{"compound": "Li₂Ca₄AgCd", "space_group": "R3̄m, No. 166", "method": "DFT-r2SCAN", "near-Fermi-level density of states (DOS, window half-width ≈ 0.2 eV) [states/eV per atom]": 0.855}
{"compound": "SnGe", "space_group": "P6₃mc, No. 186", "system": "[0001] axis strained uniaxially by +1.2%", "method": "DFT-PBEsol", "near-Fermi-level density of states (DOS, window half-width ≈ 0.2 eV) [states/eV per atom]": 0.051}
{"compound": "PtNiAl₂", "space_group": "Pmn2₁, No. 31", "system": "ε_biax = +1.5% in the (100) plane", "method": "DFT-PBE", "near-Fermi-level density of states (DOS, window half-width ≈ 0.2 eV) [states/eV per atom]": 0.374, "strain energy Es [meV/atom]": 3.279, "half-trace of the in-plane stress tensor (compression negative) [GPa]": 2.521}
{"compound": "Cu₃Hg₃P₄", "space_group": "P4̄3m, No. 215", "method": "DFT-PBE", "near-Fermi-level density of states (DOS, window half-width ≈ 0.2 eV) [states/eV per atom]": 0.637}
{"compound": "La₃Ni₂B₂N₃", "space_group": "I4/mmm, No. 139", "system": "ε_biax = +2.4% in the (001) plane, all other strains zero", "method": "DFT (LDA)", "near-Fermi-level density of states (DOS, window half-width ≈ 0.2 eV) [states/eV per atom]": 0.362, "strain energy Es [meV/atom]": 17.11, "half-trace of the in-plane stress tensor (compression negative) [GPa]": 7.987}
{"compound": "CoPtNi2Al4", "space_group": "I4/mmm", "method": "DFT-PBEsol", "near-Fermi-level density of states (DOS, window half-width ≈ 0.2 eV) [states/eV per atom]": 0.524, "spin polarisation of the electronic states near the Fermi level [%]": -21.42, "largest single-site spin moment (m_max) [μ_B]": 0.721}
{"compound": "KScRu₂O₆", "space_group": "P4/mmm, No. 123", "method": "DFT-PBE", "near-Fermi-level density of states (DOS, window half-width ≈ 0.2 eV) [states/eV per atom]": 0.564}
{"compound": "Ta₃Ge₄Si₂", "space_group": "C222, No. 21", "method": "LAK", "near-Fermi-level density of states (DOS, window half-width ≈ 0.2 eV) [states/eV per atom]": 0.335}
{"compound": "ZrV₃N₄", "space_group": "Pm3̄m, No. 221", "method": "DFT-PBEsol", "near-Fermi-level density of states (DOS, window half-width ≈ 0.2 eV) [states/eV per atom]": 0.825, "GH [GPa]": 173.3, "polycrystalline Young's modulus (Hill) [GPa]": 437.8, "C12 [GPa]": 135.9, "C44 [GPa]": 132.2, "Poisson's ratio (Voigt–Reuss–Hill average)": 0.263}
{"compound": "CoFe", "space_group": "Amm2, No. 38", "method": "DFT-PBEsol", "near-Fermi-level density of states (DOS, window half-width ≈ 0.2 eV) [states/eV per atom]": 0.876, "spin polarisation of the electronic states near the Fermi level [%]": -62.72, "largest single-site spin moment (m_max) [μ_B]": 2.694, "measured": "CoFe (Pm-3m): ordered moment 2.9 μB (for Fe)"}
{"compound": "HfFeGe", "space_group": "P6̄2m, No. 189", "system": "ε_biax = -2% in the (101̄0) plane", "method": "DFT-PBEsol", "near-Fermi-level density of states (DOS, window half-width ≈ 0.2 eV) [states/eV per atom]": 0.554, "half-trace of the in-plane stress tensor (compression negative) [GPa]": -6.672}
{"compound": "Hf₂WMo₂C₅", "space_group": "R3̄m, No. 166", "method": "DFT-PBE", "near-Fermi-level density of states (DOS, window half-width ≈ 0.2 eV) [states/eV per atom]": 0.414}
{"compound": "CuRuRhNiAl₄", "space_group": "Pmm2, No. 25", "system": "sheared by +0.75% between the [100] and [010] axes", "method": "DFT-r2SCAN", "near-Fermi-level density of states (DOS, window half-width ≈ 0.2 eV) [states/eV per atom]": 0.430, "strain energy Es [meV/atom]": 0.297, "shear stress component [GPa]": 0.982}
{"compound": "HfTi3Si4", "space_group": "Pmmm", "method": "TPSS", "near-Fermi-level density of states (DOS, window half-width ≈ 0.2 eV) [states/eV per atom]": 0.533}
{"compound": "RuWN₂", "space_group": "R3̄m, No. 166", "method": "DFT (LDA)", "near-Fermi-level density of states (DOS, window half-width ≈ 0.2 eV) [states/eV per atom]": 0.592, "average Fermi velocity [10⁵ m/s]": 5.472}
{"compound": "NbAlC2", "space_group": "P4/mmm", "method": "DFT-PBEsol", "near-Fermi-level density of states (DOS, window half-width ≈ 0.2 eV) [states/eV per atom]": 0.237, "average Fermi velocity [10⁵ m/s]": 4.827, "GH [GPa]": 159.5, "polycrystalline Young's modulus (Hill) [GPa]": 397.0, "C11 [GPa]": 496.4, "C12 [GPa]": 172.5}